HSE06 predicts that tetragonal Rb₂MgHfS₄ (I4̄2m, #121) has a calculated smallest direct gap of 3.95 eV.

r2SCAN+rVV10 gives monoclinic Na₂Ti₂TeO₈ (C2/m, #12) a volume per atom of 12.5 Å³/atom.